Calculated properties

amorphous InGaZnO4 quenched at 3 K/ps, O atom (bonded to 1 In, 2 Ga and 1 Zn; 2.82 Å from the defect) at an O vacancy (charge 0; the missing O was bonded to 1 In, 1 Ga and 1 Zn; nearest metals Ga at 1.5 Å, Zn at 1.8 Å, In at 1.8 Å, In at 3.4 Å and Zn at 3.4 Å); r²SCAN (remark: not checked against measurements; a learned potential made the glass; with the core hole its sign may differ); initial-state O 1s core-level shift (CLS) from the mean O binding energy in the defect-free film: -0.10 eV; O 1s binding energy shift without final-state effects, relative to the same atom in the absence of the defect: -0.08 eV